Sn substitution for Si at the (131) TB of C54 TiSi2, substituting for Si 0.4 Å from the boundary plane, one solute atom per 0.73 nm², with a the shortest axis and c the longest by r2SCAN (remark: not checked against measurements) -> segregation energy from a substitutional site in bulk TiSi2 (negative if bound) -0.03 eV